Compound	Symmetry	System	Functional	Result
hafnium molybdenum nitride (HfMo$_3$N$_4$)	P$\bar{3}$m1	+6.75% [1$\bar{1}$00]/[0001] shear strain	PBEsol	near-Fermi-level density of states (DOS, window half-width ≈ 0.2 eV) 0.369 states/eV per atom; strain energy per atom 39.38 meV atom⁻¹; shear stress 18.27 GPa
Al$_2$Ga$_2$P$_3$As	Pm	P = 1.5 GPa	PBE	volume per atom 21.3 Å3/atom